Simulation summary

crystal & symmetry & case & theory & remark & result \\
\hline
magnesium molybdenum sulfide (MgMo₅S₈) & F4̄3m & in the unit cell of MgMo₅Se₈ & AM05 & - & near-Fermi-level density of states (DOS, window half-width ≈ 0.4 eV) 0.578 states/eV per atom \\
Se1 Sn6 Te1 & Pmm2 & under biaxial strain of -1.6% in the (010) plane & TM & doubtful & near-Fermi-level density of states (DOS, window half-width ≈ 0.4 eV) 0.392 states/eV per atom \\
hafnium zirconium titanium nitride (HfZr₂TiN₄) & Pmm2 & - & DFT-PBEsol & - & near-Fermi-level density of states (DOS, window half-width ≈ 0.4 eV) 0.353 states/eV per atom; configurational energy (Pmmm ordering taken as zero) -9.641 meV per atom \\
scandium cobalt tin germanide (Sc₂Co₄SnGe) & P4/nmm & - & DFT (LDA) & - & near-Fermi-level density of states (DOS, window half-width ≈ 0.4 eV) 0.668 states/eV per atom; spin polarization around the Fermi energy 13.56 %; maximum local spin moment 0.613 μB \\
calcium titanium oxide (CaTi₂O₄) & Cmcm & under biaxial strain of -0.5% in the (001) plane & GFN1-xTB (tight binding) & - & near-Fermi-level density of states (DOS, window half-width ≈ 0.4 eV) 1.325 states/eV per atom \\
Ni₂CoCuIn₈ intermetallic & P422 & - & vdW-DF2 & - & near-Fermi-level density of states (DOS, window half-width ≈ 0.4 eV) 0.714 states/eV per atom \\
cobalt platinum germanide (Co₆PtGe₄) & P3m1 & - & DFT-r2SCAN & - & near-Fermi-level density of states (DOS, window half-width ≈ 0.4 eV) 0.659 states/eV per atom; spin polarization around the Fermi energy -39.73 %; maximum local spin moment 1.917 μB \\
Cr2TaNbC4 & Imma & Imma order with 62% unlike pairs & HISS & not the ground state & near-Fermi-level density of states (DOS, window half-width ≈ 0.4 eV) 0.138 states/eV per atom; spin polarization around the Fermi energy 20.53 %; maximum local spin moment 2.633 μB \\
W3VS6Se2 & P3m1 & - & rVV10 & - & near-Fermi-level density of states (DOS, window half-width ≈ 0.4 eV) 0.143 states/eV per atom; spin polarization around the Fermi energy -27.66 %; isotropic shear modulus μ (Hill approximation) 34.15 GPa; isotropic Young's modulus in the Voigt–Reuss–Hill (VRH) scheme 85.13 GPa; c11 199.8 GPa; c12 50.10 GPa \\
calcium copper oxide (CaCu₂O₃) & Pmmn & [100] axis strained by +3%, remaining dimensions unchanged & SG4 & - & near-Fermi-level density of states (DOS, window half-width ≈ 0.4 eV) 0.300 states/eV per atom; ΔE vs. the undeformed cell 6.425 meV per atom; uniaxial normal stress (compression negative) 5.797 GPa \\
barium manganese nitride (Ba₂MnN₃) & P1̄ & in the unit cell of Ca₂MnN₃ & DFT-PBEsol & - & near-Fermi-level density of states (DOS, window half-width ≈ 0.4 eV) 0.325 states/eV per atom \\
Ti₂Mo₈AlNi intermetallic & P1̄ & - & MVS & - & near-Fermi-level density of states (DOS, window half-width ≈ 0.4 eV) 0.931 states/eV per atom \\
C4 Ga8 S2 Se1 Te1 & Imm2 & in the unit cell of Sc₈C₄S₂TeSe & HISS & - & near-Fermi-level density of states (DOS, window half-width ≈ 0.4 eV) 0.122 states/eV per atom \\
strontium copper oxide (SrCu₂O₃) & Pmmn & at p = 20 GPa & OFR2 & - & near-Fermi-level density of states (DOS, window half-width ≈ 0.4 eV) 0.287 states/eV per atom \\
Cr3 Pb3 S1 Te5 & Cm & - & DFT-PBEsol & - & near-Fermi-level density of states (DOS, window half-width ≈ 0.4 eV) 0.432 states/eV per atom; spin polarization around the Fermi energy 63.47 %; maximum local spin moment 3.658 μB \\
Sc2Ge2Te7 & C2/m & - & LAK & - & near-Fermi-level density of states (DOS, window half-width ≈ 0.4 eV) 0.397 states/eV per atom \\
Ba3Ta2O3S4 & P63 & - & optB86b-vdW & - & near-Fermi-level density of states (DOS, window half-width ≈ 0.4 eV) 0.304 states/eV per atom \\
iron silicide (FeSi₅) & I4/mcm & (001)-plane biaxial strain: -3%, cell clamped out of plane & DFT-HSE06 & - & near-Fermi-level density of states (DOS, window half-width ≈ 0.4 eV) 0.324 states/eV per atom; ΔE vs. the undeformed cell 29.11 meV per atom; avg. in-plane stress (+ = tension) -13.33 GPa \\
In3B5N5P3 & P3m1 & - & rev-vdW-DF2 & - & near-Fermi-level density of states (DOS, window half-width ≈ 0.4 eV) 0.323 states/eV per atom \\
MnPt₉Au₂ intermetallic & P4/mmm & under biaxial strain of +0.75% in the (100) plane & r2SCAN+SOC & - & near-Fermi-level density of states (DOS, window half-width ≈ 0.4 eV) 0.834 states/eV per atom; maximum local spin moment 4.000 μB; maximum on-site orbital magnetic moment (absolute value) 0.018 μB \\
W & Im-3m & - & DFT-PBEsol & - & near-Fermi-level density of states (DOS, window half-width ≈ 0.4 eV) 0.493 states/eV per atom; highest Gamma-point phonon wavenumber of the calculated cell 175.9 1/cm \\
palladium nickel tin antimonide (Pd₇Ni₂Sn₂Sb) & P3̄m1 & - & LAK & - & near-Fermi-level density of states (DOS, window half-width ≈ 0.4 eV) 0.481 states/eV per atom \\
Fe2 Ge1 Mn1 Si1 & Pm & - & HSEsol & - & near-Fermi-level density of states (DOS, window half-width ≈ 0.4 eV) 0.355 states/eV per atom; spin polarization around the Fermi energy -28.12 %; maximum local spin moment 3.900 μB \\
Ti₂Ag intermetallic & Fmmm & - & vdW-DF-cx & - & near-Fermi-level density of states (DOS, window half-width ≈ 0.4 eV) 0.800 states/eV per atom \\
Mo2NbSnS8 & Amm2 & - & r2SCAN+D3(BJ) & - & near-Fermi-level density of states (DOS, window half-width ≈ 0.4 eV) 0.374 states/eV per atom \\
niobium tantalum iridium oxide (Nb₂TaIrO₈) & Imm2 & - & DFT (LDA) & - & near-Fermi-level density of states (DOS, window half-width ≈ 0.4 eV) 0.372 states/eV per atom \\
C10H12Cl2AgN4O2 & P-1 & at 6 GPa & rVV10 & doubtful: the average over energy may be far from the value at the Fermi level itself, and can even change the other way & near-Fermi-level density of states (DOS, window half-width ≈ 0.4 eV) 0.087 states/eV per atom \\
MnFe6Ge6 & P6/mmm & - & N12 & - & near-Fermi-level density of states (DOS, window half-width ≈ 0.4 eV) 0.895 states/eV per atom; spin polarization around the Fermi energy -44.19 %; maximum local spin moment 3.525 μB \\
copper bismuth telluride (CuBiTe) & C2/c & in the unit cell of AuBiTe & BEEF-vdW & - & near-Fermi-level density of states (DOS, window half-width ≈ 0.4 eV) 0.201 states/eV per atom \\
cesium thallium ruthenium bromide (CsTlRuBr₆) & I4̄m2 & - & DFT-PBEsol & - & near-Fermi-level density of states (DOS, window half-width ≈ 0.4 eV) 0.476 states/eV per atom; spin polarization around the Fermi energy -75.55 %; maximum local spin moment 1.344 μB \\
La3TiAl2O9 & P-3m1 & at 6 GPa & DFT-PBEsol & - & near-Fermi-level density of states (DOS, window half-width ≈ 0.4 eV) 0.328 states/eV per atom; spin polarization around the Fermi energy 43.10 %; maximum local spin moment 0.496 μB \\
U₂RhMg₈ intermetallic & P4/mmm & - & DFT-HSE06 & - & near-Fermi-level density of states (DOS, window half-width ≈ 0.4 eV) 0.721 states/eV per atom; spin polarization around the Fermi energy 18.02 %; maximum local spin moment 2.484 μB \\